crystal, symmetry, case, theory, remark, result
hafnium platinum sulfide HfPtS₄, "P2/m, no. 10", "nanosheet, 3 layers", LDA (VWN), "doubtful: the cells may differ in a second way, such as a distortion that only some of them made, so their differences needn't come from the stated change", theoretical smallest direct gap 0.961 eV
ordered Mg₀.₂₅Zn₀.₇₅O, "Pm3̄m, no. 221", "neutral Mg on the Zn site, 32-atom cell, from the pure elements", DFT-PBEsol, -, defect formation energy -2.9 eV
YScTa2O8, P1, -, DFT-PBE, doubtful: it includes the strain energy of another functional's geometry, energy of formation -3.2 eV per atom
caesium hexafluoromanganate(IV), "Fm3̄m, no. 225", -, DFT-PBEsol, -, volume 19 Å³ per atom